Simulation summary

DFT (PBEsol) predicts that a sheet of C (+4.8% equibiaxial in-plane strain) has a work function Φ of 4.7 eV. DFT (PBEsol) gives CaMgTe2 (No. 156) (under biaxial strain of +3.6% in the (0001) plane, other dimensions fixed) (remark: without LO-TO splitting) a highest-frequency Γ mode without LO–TO splitting of 225 cm-1. DFT (PBEsol) predicts that Ga2AlAs3 (No. 44) (+3% axial strain in the [010] direction) has a longest As–X distance (X = first-shell neighbor) of 2.491 angstrom and an avg. transverse strain εT of -0.751 %. MACE-MPA-0+D3(BJ) (machine-learned potential) gives Zr3TiO6Se2 (Pm) a ΔEf of -2.8 eV per atom.